Calculated properties

Formula & Space group & System & Functional & Remark & Result \\
\hline
lutetium-doped HfO$_2$ in the polar Pca2_1 phase, Lu on 6.25% of cation sites with compensating V_O on 1.56% of O sites & - & zero stress, single Hf$_{30}$Lu$_2$O$_{63}$ SQS, homogeneous polarization switching via the tetragonal phase & PBEsol & the same calculation in r2SCAN+rVV10 missed its lab check; the tetragonal structure is distorted; real films switch at far lower fields & E$_c$,int from the path's maximum slope, forward direction 17.4 MV/cm; ideal coercive field from the steepest point of the switching energy profile, backward 13.4 MV/cm \\
methyl-terminated amorphous SiO$_2$ with residual OH (2.8 Si-CH$_3$ and 1.4 OH per nm²), a model of SiOCH & - & C6H6 adsorbed, A = 1.45 nm² per cell & transition-state theory on rev-vdW-DF2//r2SCAN+rVV10 & not checked against measurements; one patch of a glass that a learned potential made; the slab may have a lower form & Arrhenius E$_a$ for molecular desorption at 250 °C 0.42 eV; log10 of the rate constant for non-dissociative desorption in s⁻¹ at 150 °C 10.0; log10 of the rate constant for non-dissociative desorption in s⁻¹ at 250 °C 11.0; log10 of the rate constant for non-dissociative desorption in s⁻¹ at 350 °C 11.6; log10 of the rate constant for non-dissociative desorption in s⁻¹ at 450 °C 12.1 \\
a 4-atom Cu cluster on bare ZrN(100) & - & unreacted with the surface & RPBE & the same calculation in r2SCAN+rVV10 missed its lab check; the program warned about an electronic state; the flat form isn't level & energy of the heaped or upright form less the flat-lying form 0.51 eV \\
P6_3mc GaN with a substitutional Te_N concentration of 9.2×10²⁰ cm⁻³ (2.08% of N sites) & - & neutral dopants arranged periodically, fixed undoped r2SCAN cell, without spin-orbit interaction & HSE06 on r2SCAN geometries & not checked against measurements & doping-induced shift of the lowest sublevel of the split valence band edge -0.338 eV; spectral weight w of the lowest-lying state split from the VB edge 20 %; doping-induced shift of the second-lowest VBM-derived level 0.122 eV; VBM spectral weight (second split component from the bottom) 74 % \\
TiN(001)/m-HfO$_2$(010)/TiN(001) (+3.7 O/nm²) & - & O atom (bonded to 3 Hf at 2.00 to 2.08 Å; 3.1 Å from the defect's centre; 4.4 Å into the monoclinic HfO2(010) from the electrode's outer plane) at interstitial O (1.7 Å into the monoclinic HfO2(010) from the electrode's outer plane) in a stack & LAK ΔSCF on r2SCAN geometries & atoms' shifts narrowly missed their lab check; one small model of the interface; includes a wider rearrangement of the stack & O 1s core-level shift relative to the same atom in the defect-free structure 0.28 eV \\
bixbyite In$_2$O$_3$ & - & Se replacing O, at the chemical-potential limit giving the lowest formation energy, Δμ(Se) = 0 eV, Δμ(O) = -1.94 eV (elemental references) & r2SCAN with HSE06 band edges & an unsure finite-size correction; not checked against measurements & defect formation energy of the +6 charge state for E$_F$ at the valence band edge -3.92 eV; defect formation energy of the +5 charge state for E$_F$ at the valence band edge -3.25 eV; defect formation energy of the +4 charge state for E$_F$ at the valence band edge -3.03 eV \\
NH$_2$/NH-terminated β-Si$_3$N$_4$(0001) (6.0 NH$_2$ nm⁻², 6.0 NH nm⁻²) & - & reaction N-H* + GaMe3 → N-GaMe2* + CH4 (first ligand exchange), A = 1.50 nm² per surface cell & ωB97M-V//r2SCAN+rVV10 & not checked against measurements & adsorption energy before reaction, E(adsorbed) − E(separated) -1.06 eV; energy change on going from the separated reactants to the separated products -0.92 eV; E$_{rxn}$ with the gaseous product still adsorbed, relative to the separated reactants -1.08 eV; desorption energy of the gas-phase product 0.17 eV \\
reaction Ti(cyclo[CCHCHCHCH])(N(CH3)2)3* → Ti(N(CH3)2)3* + cyclo[CCHCHCHCH]* on Al-terminated Al3Ti(110) & - & - & harmonic transition-state theory on r2SCAN+rVV10//rev-vdW-DF2 & the same calculation in rev-vdW-DF2 missed its lab check on barriers; the barrier may be too low, as DFT didn't follow the whole path & lg(k$_{fwd}$/s⁻¹) at 200 °C 7.5; lg(k$_{fwd}$/s⁻¹) at 300 °C 8.3; lg(k$_{fwd}$/s⁻¹) at 400 °C 8.8; log10 k$_b$ (s⁻¹ per site, unit coverages) at 300 °C 3.5 \\
Rh & Fm-3m & step along [011] on the (100) surface, unreconstructed, one layer high, from the vicinal (5 -1 1) surface with terraces 6.7 Å wide & RPBE on rescaled PBEsol geometries & such dipoles came out smaller than the few measured ones & electric dipole moment of one repeat length of step (positive for work function change ΔΦ < 0) 0.089 D \\
perovskite SrTiO3 & - & (111) film at 0% biaxial strain, space group Cc, pseudocubic axes a ≤ b ≤ c & PBEsol & not checked against measurements; its symmetry isn't settled & length of lattice vector a 3.892 angstrom; unit-cell dimension b 3.892 angstrom; unit-cell edge length c 3.892 angstrom; formula unit volume V$_{fu}$ 58.94 Å^3; average cation–anion–cation bond angle between linked octahedra 170.4 degrees \\
Al/Ir-terminated IrAl(110) with adsorbed HI & - & - & optB88-vdW//rev-vdW-DF2 & the same calculation in rev-vdW-DF2 missed its lab check on binding energies & G$_{ads}$ (harmonic), 10 Pa, 200 °C 0.49 eV; G$_{ads}$ (harmonic), 10 Pa, 300 °C 0.71 eV; G$_{ads}$ (harmonic), 10 Pa, 400 °C 0.92 eV \\
orthorhombic NiSi & Pnma & MnP prototype, b < a < c setting, [010] tensile loading, other stresses relaxed to zero & r²SCAN & - & volume change at 18.8% tensile strain -1.8 %; volume change at 20% tensile strain -2.1 % \\
tetragonal Pt$_2$CuAl & P4/mmm & r²SCAN geometry & r2SCAN + Boltzmann transport with a constant mean free path & this method missed its lab check & weak-field ordinary Hall coefficient at 295 K with the magnetic field along the a axis 3.45 ×10⁻¹⁰ m³/C; 295 K low-field ordinary Hall coefficient (B along c, electrons negative, holes positive) 9.46 ×10⁻¹⁰ m³/C; directionally averaged low-field Hall coefficient R$_0$ at T = 295 K 5.46 ×10⁻¹⁰ m³/C \\
Y-doped wurtzite Al$_{0.67}$Sc$_{0.33}$N with Y on 4.17% of cation sites & - & fully relaxed Al$_{30}$Sc$_{16}$Y$_2$N$_{48}$ supercell, one special quasi-random structure & r2SCAN+rVV10 & this method missed its lab check & ε$_{xx}$^∞ (x ⊥ c) 5.09; ion-clamped dielectric constant parallel to c 5.31 \\
gas-phase ion-pair formation e⁻ + GeMe(NMe2) → Ge(NMe2)⁺ + CH3⁻ + e⁻ & - & - & r2SCAN-D4//ωB97X-D3(BJ) & not checked against measurements & 0 K thermochemical limit for the reaction 9.20 eV \\
wurtzite Al0.75Sc0.25N with Si on 6.25% of the cation sites and compensating vacancies on 2.08% of the cation sites & - & (0001) film at -1% biaxial strain, one quasi-random Al32Sc12Si3N48 cell & r²SCAN & the same calculation in r2SCAN+rVV10 missed its lab check & electromechanical coupling coefficient k_t² 11.1 % \\
an NbOI2-type monolayer of NbOBr2 & - & at +4% strain along the halogen-bridged axis with the other axis held, in a form with no polar shift, on the polar form's lattice & r2SCAN+rVV10 & not checked against measurements & E$_{rel}$ (reference: polar structure) 25.34 meV per 8-atom cell \\
CHNH$_2$ surface species on an Al$_3$Ta(110) slab with aluminum termination & - & - & rev-vdW-DF2 & - & shortest interfacial C–Al bond, adsorbate C to surface Al 1.96 angstrom; shortest interfacial C–Ta bond, adsorbate C to surface Ta 2.38 angstrom; shortest interfacial N–Al bond, adsorbate N to surface Al 1.96 angstrom; d_C–H of the adsorbed species 1.10 angstrom; d_C–N of the adsorbed species 1.51 angstrom; d_N–H of the adsorbed species 1.03 angstrom \\
polar orthorhombic Hf$_{0.25}$Zr$_{0.75}$O$_2$ (S.G. 29, Pca21), 1.56% O site vacancies, uncompensated & - & zero pressure, single Zr$_{24}$Hf$_8$O$_{63}$ SQS realization, uniform (no nucleation or domain walls) switching via Pbcm with through-plane O displacement past the cations & LDA & not checked against measurements & ΔE$_{sw}$ (switching barrier) 125.7 meV per formula unit; relative energy of the reversed state (initial state = 0, dopants not redistributed) 0.5 meV per formula unit; ½ΔP on switching, c-axis component 65.3 μC cm⁻² \\
amorphous In-Ga mixed oxide with a molar In-to-Ga ratio of 1:1 & - & O atom (bonded to 2 In and 1 Ga; 3.96 Å from the defect) at interstitial H (charge +1; as a hydroxyl; nearest metals In at 2.6 Å, Ga at 2.8 Å, In at 2.8 Å, Ga at 3.0 Å and Ga at 3.0 Å) & r²SCAN & such values missed their lab check; a learned potential made the glass & electric quadrupole coupling constant C_Q of the O-17 nucleus 5.38 MHz; η$_Q$ 0.16 \\
pristine InP(110) & - & C atom (in C2H6Ga; bonded to 3 H and Ga; one of 2 alike) of reacted GaMe3 (split into C2H6Ga (on P) and CH3 (on In)), surface concentration Γ = 0.68 nm⁻² & r2SCAN ΔSCF on r2SCAN+rVV10 geometries & not checked against measurements; other products may be lower & ΔBE(C 1s) vs. C bonded to 3 H and Ga in GaMe3(g) -0.71 eV; initial-state part of the C 1s shift (relative to C bonded to 3 H and Ga in gaseous GaMe3) 1.14 eV; final-state (screening) part of the C 1s shift (relative to C bonded to 3 H and Ga in gaseous GaMe3) -1.85 eV \\
Pca2₁ ZrO$_2$ with 6.25% Ti on the cation sites & - & (001) film with ε$_{xx}$ = ε$_{yy}$ = 0% in the film plane, one Zr$_{30}$Ti$_2$O$_{64}$ SQS supercell, all polar units switched together via the tetragonal phase & PBEsol & the same calculation in r2SCAN+rVV10 missed its lab check; real films switch at far lower fields & E$_c$,int from the path's maximum slope, forward direction 8.1 MV/cm; ideal coercive field from the steepest point of the switching energy profile, backward 10.7 MV/cm \\
tetragonal TaAs & I4$_1$md & freestanding (112) thin film (t = 1.12 nm), thickness: 10 atomic layers, surfaces: nonequivalent, top termination: Ta, temperature: 300 K, current direction: [1-10] & RPBE on rescaled r2SCAN geometries & not checked against measurements; functionals differ widely on its moments & conductance per unit width in the ballistic limit (Fermi energy shifted by -0.2 eV) 1.38 G₀/nm; conductance per unit width in the ballistic limit (Fermi energy shifted by -0.1 eV) 1.78 G₀/nm; conductance per unit width in the ballistic limit (Fermi energy shifted by +0.1 eV) 2.38 G₀/nm; conductance per unit width in the ballistic limit (Fermi energy shifted by +0.2 eV) 3.02 G₀/nm \\
Si-terminated Ge(001)-(2×1), clean apart from the reaction site, with Si as the top atomic layer & - & reaction Cl* + H* → HCl(g) (recombinative desorption) at neighbouring atoms of two dimers in one row (Si-Cl and Si-H), A = 2.56 nm² per surface cell & r2SCAN+rVV10 & the saddle may be that of another motion & transition-state interatomic distance of the Cl–H bond made in the reaction 1.32 angstrom; d(Si–H) at the TS (bond cleaved) 2.41 angstrom; d(Si–Cl) at the TS (bond cleaved) 3.66 angstrom; lower bound on the imaginary frequency of the transition state 25 cm-1 \\
clean Mo(110) & - & bis(ethylbenzene)molybdenum adsorbed on a full inhibitor layer of 3-hexyne (bound by hexyne → C6H9* + ½ H2; 3.3 per nm²), 1.54 nm² supercell, gas pressure 10 Pa & transition-state theory on optB88-vdW//r2SCAN+rVV10 & not checked against measurements; a structure isn't fully relaxed; with estimated vibrations & log10 θ$_{eq}$ of the intact molecule at 250 °C, neglecting reactions -5.6 \\
substitutional fluorine impurity (F_O) in an amorphous oxide of Ga and Zn in the atomic ratio 1:5 & - & O site, pre-defect bonds 1.82/1.84 Å to Ga and 1.98 Å to Zn, E$_F$ = E$_C$, vs. ½F$_2$ and ½O$_2$ & DD-PBE0 & a learned potential made the glass; not checked against measurements; one site in one model & ΔE$_f$ (charge +1) 0.23 eV \\
asymmetric 48.2° grain boundary (5 -7 1)/(-1 -1 1) (Σ15) in CsCl-type RuAl & - & - & RPBE & not checked against measurements & E$_{GB}$ 1.54 J m⁻² \\
amorphous multicomponent oxide with In, Ga and Zn cations in a mole ratio of 5:1:6 & - & Zn atom (bonded to 4 O; 2.11 Å from the defect) at an O vacancy (charge 0; the missing O was bonded to 2 In and 2 Zn; nearest metals In at 1.6 Å, Zn at 1.8 Å, Zn at 2.1 Å, In at 2.3 Å and Ga at 3.7 Å) & r²SCAN & not checked against measurements; a learned potential made the glass; with the core hole its sign may differ & initial-state ΔBE(Zn 1s) vs. the Zn mean in the defect-free film 0.76 eV; initial-state ΔBE(Zn 1s) vs. the same atom without the defect 0.53 eV \\
SiCl$_2$F$_2$ adsorbed on the Si-terminated C54 TiSi$_2$(111) surface & - & - & optB88-vdW//rev-vdW-DF2 & the same calculation in rev-vdW-DF2 missed its lab check & adsorption energy ΔE$_{ads}$ (exothermic negative) -0.41 eV; formation energy ΔE$_f$ with respect to gaseous HF, SiH$_4$, HCl and H$_2$ -4.70 eV \\
gas-phase reaction SiCl3CH3 → SiCl2CH2 + HCl & - & - & optB88-vdW//PBE0-D3(BJ) & - & reaction enthalpy Δ$_r$H at T = 298 K 325.0 kJ mol⁻¹ \\
reaction Mo(NH3)(Cp)* → Mo(NH2)(Cp)* + H* on Mo/N-terminated β-Mo2N(001) & - & - & harmonic transition-state theory on RPBE//rev-vdW-DF2 & - & lg(k$_{fwd}$/s⁻¹) at 200 °C 10.4; lg(k$_{fwd}$/s⁻¹) at 300 °C 10.8; lg(k$_{fwd}$/s⁻¹) at 400 °C 11.0; log10 k$_b$ (s⁻¹ per site, unit coverages) at 300 °C -0.3 \\
[Ru(C$_2$H$_3$N)(H$_2$O)$_5$]3+ cation in aqueous media & - & octahedral, doublet, ligand bound by 1 N; ligand, in any protonation state: acetonitrile & B3LYP-D4/C-PCM with no outer waters & - & bond length between Ru and the ligand N atom 1.992 angstrom; d$_{min}$(Ru–OH2) 2.025 angstrom; Ru–H2O bond length (max) 2.099 angstrom \\